DFT results

Formula, Space group, System, Functional, Result
F6TiY, "Fm-3m, cubic", -, DFT-PBEsol, average DOS within approximately ±0.2 eV of the Fermi level 0.877 states/eV per atom; degree of spin polarisation around E_F 100 %; largest on-site spin moment 0.686 μ_B
Pb2SSe3Zn2, "P3m1, trigonal", -, MACE-MPA-0 (machine-learned potential), formation energy per atom -0.54 eV/atom
CdTiGa2, P4/mmm, -, WC, formation energy per atom -0.31 eV/atom
As2Nb3, "P4/m, tetragonal", -, DFT-PBEsol, calculated band gap 0.00 eV
Mo2S2SeTe, -, "two-dimensional crystal, +0.8% biaxial strain in its plane", DFT-HSE06, freestanding-film absorptance A(589 nm) 4.067 %; freestanding-film absorptance A(193 nm) 15.26 %
Ba3Hf2O7, I4/mmm, -, HSE06+BSE, exciton binding energy (lowest direct state) 0.495 eV; optical gap (lowest bright exciton) 4.832 eV; 589 nm refractive index with excitonic contributions included 2.059
Ta3Sn, Pm-3n, at 2 GPa, DFT-r2SCAN, average DOS within approximately ±0.2 eV of the Fermi level 1.057 states/eV per atom
RuSi3Zr2, "P6_3/mmc, hexagonal", -, vdW-DF3-opt1, volume 15.2 Å3/atom
Br6SbSnTl, "P312, trigonal", "-3.6% biaxial strain in the (0001) plane, other dimensions held", DFT-PBEsol, energy relative to the unstrained structure 14.30 meV atom⁻¹; half-trace of the in-plane stress tensor (compression negative) -1.828 GPa
BaCoO8Se2, "R-3, rhombohedral", spins 120° spiral, B1WC, net magnetic moment μ 0.00 Bohr magnetons per atom
Hg2Sn2STe3, Pmmm, on the lattice of Pb2Sn2STe3, DFT-HSE06, calculated band gap 0.00 eV
HfZr3Co4Ni4In4, P-43m, -, DFT-r2SCAN, a 6.290 Å; crystallographic density D_x 9.220 g/cc; average nearest-neighbor distance 2.715 Å
Al2GaP3, "P3m1, trigonal", +1.6% uniaxial strain along [0001], PBEsol+D3(BJ), lowest optical-branch frequency at the BZ center (negative for an imaginary mode) 78.52 cm⁻¹
FeInMn6O2, "Fm-3m, cubic", -, PET-OMat-S (machine-learned potential), Voigt–Reuss–Hill shear modulus 26.02 GPa; E_Hill 69.52 GPa; elastic stiffness constant C11 87.54 GPa; elastic stiffness constant C12 62.04 GPa; elastic stiffness constant C44 41.80 GPa; ν_H 0.336
LiO6RuY2, "C2/m, monoclinic", -, PBEsol+DMFT, largest paramagnetic-state d-shell local moment at long times 2.327 μ_B; largest instantaneous d-shell moment m_inst 2.646 μ_B
Ba2TaO4, I4/mmm, -1.6% uniaxial strain along [001], DFT-HSE06, calculated band gap 0.00 eV